First-principles data

| Formula | Space group | System | Method | Calculated band gap [eV] |
|---|---|---|---|---|
| YScInN3 | P3m1 | -2.25% biaxial strain in the (10-10) plane, other dimensions held | DD-RSH-CAM | 2.29 |